Computed values

With r2SCAN meta-GGA, we obtain for RbBa2NbO5 (I4/mcm) a crystallographic density D_x of 5.16 g cm⁻³ and a cohesive energy (E_coh) of 5.61 eV/atom.
Calculations on hexagonal (2H) Al2GaInN4 of thickness 8 µm and dopant concentration 1·10¹⁶ cm⁻³ with VASP (mBJ) yield a breakdown voltage (BV) of 2250 V, a maximum electric field at breakdown of 3.57 MV/cm, a log₁₀ J_tun at breakdown of -2.78 A/cm² and a field at which the electron ionization coefficient α equals 10⁴ cm⁻¹ of 4.03 MV/cm.